crystal & system & theory & remark & result \\
\hline
gas-phase abstraction Ru(CH2CHCH2)2(cod) + CH3 → Ru(cyclo[CH2CH2CHCHCH2CHCHCH])(CH2CHCH2)2 + CH4 & cod: 1,5-cyclooctadiene & transition-state theory with Eckart tunneling on PBE0-D3(BJ)//ωB97X-D3(BJ) & not checked against measurements & log10 of the bimolecular rate constant in cm³/(molecule·s) at 100 °C (high-pressure limit) -15.2; log10 of the bimolecular rate constant in cm³/(molecule·s) at 200 °C (high-pressure limit) -14.8; log10 of the bimolecular rate constant in cm³/(molecule·s) at 300 °C (high-pressure limit) -14.5; log10 of the bimolecular rate constant in cm³/(molecule·s) at 400 °C (high-pressure limit) -14.3 \\
gas-phase ligand exchange MoCp2Cl2 + AlH3 → MoHCpCl2 + AlH2Cp & - & transition-state theory with Eckart tunneling on r2SCAN-D4//ωB97X-D3(BJ) & not checked against measurements; a lower saddle may exist; needs a change of spin, so may be far slower; another path, which needs no crossing of spins, may set the rate & log10 of the triplet-channel high-pressure limiting rate coefficient in cm³ molecule⁻¹ s⁻¹ at 100 °C -12.7; log10 of the triplet-channel high-pressure limiting rate coefficient in cm³ molecule⁻¹ s⁻¹ at 200 °C -12.9; log10 of the triplet-channel high-pressure limiting rate coefficient in cm³ molecule⁻¹ s⁻¹ at 300 °C -13.0; log10 of the triplet-channel high-pressure limiting rate coefficient in cm³ molecule⁻¹ s⁻¹ at 400 °C -13.0 \\
protolytic elimination of HBr from SiBr3OH + H2O to form SiBr2(OH)2 in the gas phase & - & transition-state theory with Eckart tunneling on ωB97M-V//ωB97X-D3(BJ) & this method missed its lab check on rates; part of the path wasn't followed, so the barrier may be higher & log10 of the bimolecular rate constant in cm³/(molecule·s) at 100 °C (high-pressure limit) -22.3; log10 of the bimolecular rate constant in cm³/(molecule·s) at 200 °C (high-pressure limit) -20.6; log10 of the bimolecular rate constant in cm³/(molecule·s) at 300 °C (high-pressure limit) -19.5; log10 of the bimolecular rate constant in cm³/(molecule·s) at 400 °C (high-pressure limit) -18.7 \\
protonolysis reaction Sn(CH3)4 + CH3C(O)OH → Sn(CH3C(O)O)(CH3)3 + CH4 in the gas phase & - & transition-state theory with Eckart tunneling on PBE0-D3(BJ)//ωB97X-D3(BJ) & the same calculation in ωB97M-V missed its lab check on rates & log10 of the bimolecular rate constant in cm³/(molecule·s) at 100 °C (high-pressure limit) -27.7; log10 of the bimolecular rate constant in cm³/(molecule·s) at 200 °C (high-pressure limit) -25.0; log10 of the bimolecular rate constant in cm³/(molecule·s) at 300 °C (high-pressure limit) -23.1; log10 of the bimolecular rate constant in cm³/(molecule·s) at 400 °C (high-pressure limit) -21.8 \\
vapor-phase conversion of TaH2I3 and SiH4 into TaH3I2 and SiH3I by exchange of ligands & - & transition-state theory with Eckart tunneling on r2SCAN-D4//ωB97X-D3(BJ) & not checked against measurements & log10 of the bimolecular rate constant in cm³/(molecule·s) at 100 °C (high-pressure limit) -25.9; log10 of the bimolecular rate constant in cm³/(molecule·s) at 200 °C (high-pressure limit) -23.3; log10 of the bimolecular rate constant in cm³/(molecule·s) at 300 °C (high-pressure limit) -21.6; log10 of the bimolecular rate constant in cm³/(molecule·s) at 400 °C (high-pressure limit) -20.4 \\
the gas-phase protolysis Co(CH2CHCH2)(CO)3 + CH3CH(CH3)OH → Co(CH3CH(CH3)O)(CO)3 + CH3CHCH2 & - & transition-state theory with Eckart tunneling on PW6B95-D3(BJ)//ωB97X-D3(BJ) & the same calculation in ωB97M-V missed its lab check on rates; needs a change of spin, so may be far slower; another path, which needs no crossing of spins, may set the rate & log10 of the triplet-channel high-pressure limiting rate coefficient in cm³ molecule⁻¹ s⁻¹ at 100 °C -27.5; log10 of the triplet-channel high-pressure limiting rate coefficient in cm³ molecule⁻¹ s⁻¹ at 200 °C -24.6; log10 of the triplet-channel high-pressure limiting rate coefficient in cm³ molecule⁻¹ s⁻¹ at 300 °C -22.8; log10 of the triplet-channel high-pressure limiting rate coefficient in cm³ molecule⁻¹ s⁻¹ at 400 °C -21.4 \\
the gas-phase protolysis SiBr4 + (CH3)3CNH2 → SiBr3NHC(CH3)3 + HBr & - & transition-state theory with Eckart tunneling on ωB97M-V//ωB97X-D3(BJ) & this method missed its lab check on rates & log10 of the bimolecular rate constant in cm³/(molecule·s) at 100 °C (high-pressure limit) -20.6; log10 of the bimolecular rate constant in cm³/(molecule·s) at 200 °C (high-pressure limit) -19.6; log10 of the bimolecular rate constant in cm³/(molecule·s) at 300 °C (high-pressure limit) -18.9; log10 of the bimolecular rate constant in cm³/(molecule·s) at 400 °C (high-pressure limit) -18.4 \\
oxidative addition IrCl3(g) + CH3OH(g) → IrH(CH3O)Cl3(g) & - & transition-state theory with Eckart tunneling on PW6B95-D3(BJ)//ωB97X-D3(BJ) & the same calculation in ωB97M-V missed its lab check on rates; may be far slower at low pressure; the pair may be trapped as a complex; strong spin-orbit coupling is left out & log10 of the bimolecular rate constant in cm³/(molecule·s) at 100 °C (high-pressure limit) -21.3; log10 of the bimolecular rate constant in cm³/(molecule·s) at 200 °C (high-pressure limit) -19.9; log10 of the bimolecular rate constant in cm³/(molecule·s) at 300 °C (high-pressure limit) -18.9; log10 of the bimolecular rate constant in cm³/(molecule·s) at 400 °C (high-pressure limit) -18.2 \\
formation of Nb(CH2)(CH3)2Cl2 and CH4 from Nb(CH3)3Cl2 and CH3 via gas-phase abstraction & - & transition-state theory with Eckart tunneling on PW6B95-D3(BJ)//ωB97X-D3(BJ) & not checked against measurements & log10 of the bimolecular rate constant in cm³/(molecule·s) at 100 °C (high-pressure limit) -15.4; log10 of the bimolecular rate constant in cm³/(molecule·s) at 200 °C (high-pressure limit) -14.9; log10 of the bimolecular rate constant in cm³/(molecule·s) at 300 °C (high-pressure limit) -14.5; log10 of the bimolecular rate constant in cm³/(molecule·s) at 400 °C (high-pressure limit) -14.2 \\
the gas-phase oxidative addition CoCl2 + H2O → CoH(OH)Cl2 & - & transition-state theory with Eckart tunneling on PBE0-D3(BJ)//ωB97X-D3(BJ) & the same calculation in ωB97M-V missed its lab check on rates; needs a change of spin, so may be far slower; may be far slower at low pressure; a path in another spin may be far faster & log_10(k/cm³ molecule⁻¹ s⁻¹) for the S = 1/2 pathway at 100 °C and p → ∞ -49.2; log_10(k/cm³ molecule⁻¹ s⁻¹) for the S = 1/2 pathway at 200 °C and p → ∞ -41.4; log_10(k/cm³ molecule⁻¹ s⁻¹) for the S = 1/2 pathway at 300 °C and p → ∞ -36.3; log_10(k/cm³ molecule⁻¹ s⁻¹) for the S = 1/2 pathway at 400 °C and p → ∞ -32.6 \\
the gas-phase protolysis Pt(MeCp)(CH3)(NH2)2 + NH3 → Pt(MeCp)(NH2)3 + CH4 & - & transition-state theory with Eckart tunneling on ωB97M-V//ωB97X-D3(BJ) & this method missed its lab check on rates & log10 of the bimolecular rate constant in cm³/(molecule·s) at 100 °C (high-pressure limit) -41.6; log10 of the bimolecular rate constant in cm³/(molecule·s) at 200 °C (high-pressure limit) -36.0; log10 of the bimolecular rate constant in cm³/(molecule·s) at 300 °C (high-pressure limit) -32.2; log10 of the bimolecular rate constant in cm³/(molecule·s) at 400 °C (high-pressure limit) -29.5 \\
the gas-phase ligand exchange Si(CH3)3(N(CH3)2) + GeH4 → SiH(CH3)2(N(CH3)2) + GeH3CH3 & - & transition-state theory with Eckart tunneling on PBE0-D3(BJ)//ωB97X-D3(BJ) & not checked against measurements & log10 of the bimolecular rate constant in cm³/(molecule·s) at 100 °C (high-pressure limit) -57.3; log10 of the bimolecular rate constant in cm³/(molecule·s) at 200 °C (high-pressure limit) -48.2; log10 of the bimolecular rate constant in cm³/(molecule·s) at 300 °C (high-pressure limit) -42.2; log10 of the bimolecular rate constant in cm³/(molecule·s) at 400 °C (high-pressure limit) -38.0 \\
addition MoOCl3(g) + HI(g) → Mo(OH)Cl3I(g) & - & transition-state theory with Eckart tunneling on r2SCAN-D4//ωB97X-D3(BJ) & not checked against measurements; may be far slower at low pressure & log10 of the bimolecular rate constant in cm³/(molecule·s) at 100 °C (high-pressure limit) -18.6; log10 of the bimolecular rate constant in cm³/(molecule·s) at 200 °C (high-pressure limit) -17.7; log10 of the bimolecular rate constant in cm³/(molecule·s) at 300 °C (high-pressure limit) -17.1; log10 of the bimolecular rate constant in cm³/(molecule·s) at 400 °C (high-pressure limit) -16.6 \\
gas-phase protolysis WH2Cp2 + HBr → WHCp2Br + H2 & - & transition-state theory with Eckart tunneling on PBE0-D3(BJ)//ωB97X-D3(BJ) & the same calculation in ωB97M-V missed its lab check on rates & log10 of the bimolecular rate constant in cm³/(molecule·s) at 100 °C (high-pressure limit) -26.0; log10 of the bimolecular rate constant in cm³/(molecule·s) at 200 °C (high-pressure limit) -23.2; log10 of the bimolecular rate constant in cm³/(molecule·s) at 300 °C (high-pressure limit) -21.3; log10 of the bimolecular rate constant in cm³/(molecule·s) at 400 °C (high-pressure limit) -20.0 \\
vapor-phase conversion of MoI4 and SiH2Cl2 into MoHI3 and SiHCl2I by exchange of ligands & - & transition-state theory with Eckart tunneling on r2SCAN-D4//ωB97X-D3(BJ) (ωB97X-V for some structures) & not checked against measurements & log10 of the bimolecular rate constant in cm³/(molecule·s) at 100 °C (high-pressure limit) -27.5; log10 of the bimolecular rate constant in cm³/(molecule·s) at 200 °C (high-pressure limit) -24.8; log10 of the bimolecular rate constant in cm³/(molecule·s) at 300 °C (high-pressure limit) -23.1; log10 of the bimolecular rate constant in cm³/(molecule·s) at 400 °C (high-pressure limit) -21.8 \\
protolytic elimination of HF from Nb(OH)2F3 + H2O to form Nb(OH)3F2 in the gas phase & - & transition-state theory with Eckart tunneling on ωB97M-V//ωB97X-D3(BJ) & this method missed its lab check on rates; a lower saddle may exist & log10 of the bimolecular rate constant in cm³/(molecule·s) at 100 °C (high-pressure limit) -15.4; log10 of the bimolecular rate constant in cm³/(molecule·s) at 200 °C (high-pressure limit) -15.0; log10 of the bimolecular rate constant in cm³/(molecule·s) at 300 °C (high-pressure limit) -14.7; log10 of the bimolecular rate constant in cm³/(molecule·s) at 400 °C (high-pressure limit) -14.4 \\
the gas-phase ligand exchange WOF4 + SiH3N(CH3)2 → WO(N(CH3)2)F3 + SiH3F & - & transition-state theory with Eckart tunneling on PW6B95-D3(BJ)//ωB97X-D3(BJ) (ωB97X-V for some structures) & not checked against measurements; overstated, as the saddle lies below the reactants & log10 of the bimolecular rate constant in cm³/(molecule·s) at 100 °C (high-pressure limit) -12.9; log10 of the bimolecular rate constant in cm³/(molecule·s) at 200 °C (high-pressure limit) -13.5; log10 of the bimolecular rate constant in cm³/(molecule·s) at 300 °C (high-pressure limit) -13.9; log10 of the bimolecular rate constant in cm³/(molecule·s) at 400 °C (high-pressure limit) -14.1 \\
gas-phase protolysis Pt(CH3)3Cp + HCOOH → Pt(HCOO)(CH3)3 + CpH & - & transition-state theory with Eckart tunneling on PBE0-D3(BJ)//ωB97X-D3(BJ) & the same calculation in ωB97M-V missed its lab check on rates; part of the path wasn't followed, so the barrier may be higher & log10 of the bimolecular rate constant in cm³/(molecule·s) at 100 °C (high-pressure limit) -24.0; log10 of the bimolecular rate constant in cm³/(molecule·s) at 200 °C (high-pressure limit) -22.2; log10 of the bimolecular rate constant in cm³/(molecule·s) at 300 °C (high-pressure limit) -20.9; log10 of the bimolecular rate constant in cm³/(molecule·s) at 400 °C (high-pressure limit) -20.0 \\
protolytic elimination of CH3CHCH2 from Rh(CH2CHCH2)3 + CH3CH2OH to form Rh(CH2CHCH2)2(CH3CH2O) in the gas phase & - & transition-state theory with Eckart tunneling on ωB97M-V//ωB97X-D3(BJ) & this method missed its lab check on rates & log10 of the bimolecular rate constant in cm³/(molecule·s) at 100 °C (high-pressure limit) -23.2; log10 of the bimolecular rate constant in cm³/(molecule·s) at 200 °C (high-pressure limit) -21.6; log10 of the bimolecular rate constant in cm³/(molecule·s) at 300 °C (high-pressure limit) -20.5; log10 of the bimolecular rate constant in cm³/(molecule·s) at 400 °C (high-pressure limit) -19.8 \\
vapor-phase conversion of NbH2F3 and AlH3 into NbH3F2 and AlH2F by exchange of ligands & - & transition-state theory with Eckart tunneling on PBE0-D3(BJ)//ωB97X-D3(BJ) & not checked against measurements; in ωB97M-V at 300 °C it's limited by collisions, so only an upper bound; overstated, as the saddle lies below the reactants & log10 of the bimolecular rate constant in cm³/(molecule·s) at 100 °C (high-pressure limit) -9.4; log10 of the bimolecular rate constant in cm³/(molecule·s) at 200 °C (high-pressure limit) -9.3; log10 of the bimolecular rate constant in cm³/(molecule·s) at 300 °C (high-pressure limit) -9.3; log10 of the bimolecular rate constant in cm³/(molecule·s) at 400 °C (high-pressure limit) -9.2 \\
reaction Cu(acac) + CH3CH2I → Cu(C2H5)(acac)I in the gas phase & acac: acetylacetonate & transition-state theory with Eckart tunneling on r2SCAN-D4//ωB97X-D3(BJ) & the same calculation in ωB97M-V missed its lab check on rates; overstated, as the saddle lies below the reactants; may be far slower at low pressure; backside and radical paths weren't searched & log10 of the bimolecular rate constant in cm³/(molecule·s) at 100 °C (high-pressure limit) -9.6; log10 of the bimolecular rate constant in cm³/(molecule·s) at 200 °C (high-pressure limit) -9.6; log10 of the bimolecular rate constant in cm³/(molecule·s) at 300 °C (high-pressure limit) -9.5; log10 of the bimolecular rate constant in cm³/(molecule·s) at 400 °C (high-pressure limit) -9.5 \\
gas-phase protolysis Pt(CH3)(cod)(OH) + H2O → Pt(cod)(OH)2 + CH4 & cod: 1,5-cyclooctadiene & transition-state theory with Eckart tunneling on ωB97M-V//ωB97X-D3(BJ) & this method missed its lab check on rates & log10 of the bimolecular rate constant in cm³/(molecule·s) at 100 °C (high-pressure limit) -37.2; log10 of the bimolecular rate constant in cm³/(molecule·s) at 200 °C (high-pressure limit) -32.4; log10 of the bimolecular rate constant in cm³/(molecule·s) at 300 °C (high-pressure limit) -29.2; log10 of the bimolecular rate constant in cm³/(molecule·s) at 400 °C (high-pressure limit) -26.9 \\
the gas-phase protolysis Pt(MeCp)(CH3)3 + (CH3)2NNH2 → Pt(CH3N(CH3)NH)(MeCp)(CH3)2 + CH4 & - & transition-state theory with Eckart tunneling on ωB97M-V//ωB97X-D3(BJ) & this method missed its lab check on rates & log10 of the bimolecular rate constant in cm³/(molecule·s) at 100 °C (high-pressure limit) -43.1; log10 of the bimolecular rate constant in cm³/(molecule·s) at 200 °C (high-pressure limit) -37.7; log10 of the bimolecular rate constant in cm³/(molecule·s) at 300 °C (high-pressure limit) -33.9; log10 of the bimolecular rate constant in cm³/(molecule·s) at 400 °C (high-pressure limit) -31.3 \\
vapor-phase conversion of BBr2CH3 and Al(CH3)3 into BBr(CH3)2 and Al(CH3)2Br by exchange of ligands & - & transition-state theory with Eckart tunneling on CCSD(T)//ωB97X-D3(BJ) & not checked against measurements; overstated, as the saddle lies below the reactants; its basis overbinds saddles with such heavy atoms, so the barrier is probably too low & log10 of the bimolecular rate constant in cm³/(molecule·s) at 100 °C (high-pressure limit) -15.0; log10 of the bimolecular rate constant in cm³/(molecule·s) at 200 °C (high-pressure limit) -15.0; log10 of the bimolecular rate constant in cm³/(molecule·s) at 300 °C (high-pressure limit) -14.9; log10 of the bimolecular rate constant in cm³/(molecule·s) at 400 °C (high-pressure limit) -14.9 \\